Computed values

We ran PET-OMat-S (machine-learned potential) on YCrFeCoC (Pmmm, orthorhombic) (remark: without LO-TO splitting) and found that its highest zone-center phonon frequency is 569 cm-1.
When Rb₂TeAt₆ (I4/m, tetragonal) is calculated with r2SCAN, the volume is 47.9 Å³/atom.
When Zr₄Fe₂Pt₂SbAs₃ (C2, monoclinic) ((100)-plane biaxial strain: -3%) is calculated with r2SCAN, the hole mass (harmonic mean over directions) is 1.432 m_e, the energy relative to the unstrained cell is 28.93 meV/atom and the mean in-plane stress, positive in tension is -8.532 GPa.
When Y₄Ni₂ZnGa (R3̄m, rhombohedral) is calculated with PBEsol, the density of states within about 0.2 eV of the Fermi level is 0.643 states/eV per atom, the shear modulus (Hill average) is 34.17 GPa, the Young's modulus (Hill average) is 89.89 GPa, the elastic constant C11 is 127.7 GPa, the elastic constant C12 is 59.23 GPa and the elastic constant C13 is 56.94 GPa.
We ran PBEsol on SmNiRuGe₂ (I4̄m2, tetragonal) (external pressure of 1.5 GPa) and found that its lattice constant a is 4.004 Å, its lattice constant c is 10.48 Å, its density is 9.000 g/cm³, its mean distance to the nearest neighbour is 2.535 Å, its shortest distance from Sm to its first shell of neighbours is 3.124 Å and its longest distance from Sm to its first shell of neighbours is 3.297 Å.
We ran rev-vdW-DF2 on TaW2S4Se2 (Cm) (+2.25% shear strain between [100] and [010]) and found that its density of states within about 0.2 eV of the Fermi level is 0.353 states/eV per atom, its energy relative to the unstrained cell is 0.522 meV/atom and its shear stress is 0.393 GPa.
When NiPtTe₁₀ (C2/m, monoclinic) ((001)-plane biaxial strain: +1%) is calculated with HISS, the theoretical band gap is 0.00 eV.
We ran r²SCAN+D3(BJ) on TeAs₂ (P3̄m1, trigonal) (external pressure of 0.5 GPa) and found that its theoretical band gap is 0.00 eV.
When KH2OCl (Pmma) is calculated with PBEsol, the density is 1.701 g/cm³, the mean distance to the nearest neighbour is 1.566 Å, the lattice constant a is 7.886 Å, the lattice constant b is 4.362 Å, the lattice constant c is 5.252 Å and the mean distance from the K site to its 2 nearest neighbours is 2.726 Å.
When C₁₂H₁₀Cl₂HgN₂O₄ (P1̄, triclinic) (external pressure of 2 GPa) is calculated with DD-PBE0, the theoretical band gap is 4.41 eV.
When Ta₃Cr₅ (P4/mmm, tetragonal) is calculated with BEEF-vdW, the density of states within about 0.2 eV of the Fermi level is 0.642 states/eV per atom.
We ran HSE03 on BaNiPb₂ (Cmcm, orthorhombic) (+1% axial strain in the [100] direction) and found that its theoretical band gap is 0.00 eV.
When NbS2 (C2/m) is calculated with optB88-vdW, the density of states within about 0.4 eV of the Fermi level is 0.541 states/eV per atom.
When TaNbV₂O₆ (R3, rhombohedral) (spin polarisation off) is calculated with rMS-RPBEl, the theoretical band gap is 0.00 eV.
We ran PBEsol on CrRuGa (P3m1) (remark: doubtful) and found that its elastic constant C13 is 139.6 GPa, its elastic constant C33 is 305.7 GPa, its elastic constant C44 is 56.05 GPa, its largest spin moment on one atom is 2.307 μB, its Poisson's ratio (Hill average) is 0.347 and its longitudinal speed of sound in a polycrystal is 5.591 km/s.
When BaCaBiBr (R3̄m, rhombohedral) is calculated with PBEsol, the volume is 38.2 Å³/atom.
When Xe (Fm-3m) (at 4.5 GPa) is calculated with r²SCAN+D3(BJ), the mean electron effective mass is 0.44 m_e.
When CuIn₃Bi₃ (Fmm2, orthorhombic) is calculated with vdW-DF2, the density of states within about 0.2 eV of the Fermi level is 0.452 states/eV per atom.
When NbCo₄Pt (F4̄3m, cubic) ((001)-plane biaxial strain: +1.5%) is calculated with PBEsol+DMFT, the largest lasting moment of a d shell in the paramagnet is 0.607 μB, the largest instantaneous moment of a d shell is 1.741 μB and the mass enhancement of the quasiparticles is 1.843.
When In₅N₃As₂ (I4/mmm, tetragonal) (external pressure of 12 GPa) is calculated with r2SCAN, the density of states within about 0.2 eV of the Fermi level is 0.205 states/eV per atom.
When AlAgMo₂O₈ (P3̄m1, trigonal) (cell parameters taken from ScAgMo₂O₈) is calculated with DD-r²SCANH, the theoretical band gap is 6.47 eV.
When ZnAs₂ (Pa3̄, cubic) is calculated with PBEsol+D3(BJ), the theoretical band gap is 0.00 eV. When ZnAs2 (P21/c) is measured, the band gap is 0.9 eV (298 K).
We ran r²SCAN+SOC on Sc₃Ru₂Zn₄ (C2/m, monoclinic) and found that its volume is 16.6 Å³/atom.
We ran PBEsol+D3(BJ) on GeO₂ (Ama2, orthorhombic) (remark: doubtful) and found that its hole mass (harmonic mean over directions) is 4.063 m_e.